DFT results

compound	space group	system	method	remark	result
Ru<sub>3</sub>NiAl<sub>4</sub>	I4/mmm	Mn incorporated on the Ni sublattice (Mn<sub>Ni</sub>), substituted fraction x = 1/4	PET-OMat-S (machine-learned potential)	-	substitution energy 0.67 eV
InSn	I4<sub>1</sub>/amd	-	DFT (PBEsol)	-	mean Fermi velocity 12.27 10⁵ m/s
Ga<sub>3</sub>PAs<sub>2</sub>	C222<sub>1</sub>	neutral As on the P site (As<sub>P</sub>), supercell of 24 atoms	DFT-LDA	-	calculated widest gap near the Fermi level 0.709 eV; calculated gap between filled and empty levels 0.709 eV
Y2CrMnO6	P21/c, monoclinic	neutral Mn antisite on the Y site, relative to the pure elements, supercell of 40 atoms	HSE06 hybrid DFT	not the ground state; doubtful: it includes the strain energy of another functional's geometry	formation energy 6.05 eV
HfFeZn4	F-43m	-	HSE06 hybrid DFT	doubtful: a missing or small moment may come from starting with too little spin, or none	calculated widest gap near the Fermi level 0.320 eV; calculated gap between filled and empty levels 0.320 eV
Nb<sub>5</sub>VCr<sub>2</sub>	C2	-	HSE06 hybrid DFT	-	formation energy 0.30 eV per atom
Cd<sub>2</sub>SSe	Cm	-	HSE06 hybrid DFT	-	lattice constant a 15.69 Å; lattice constant b 4.259 Å; lattice constant c 7.374 Å
MgZn<sub>2</sub>N<sub>2</sub>(11-20)	P-3m1	9.9 Å thick layer	HISS	-	calculated smallest direct gap 2.120 eV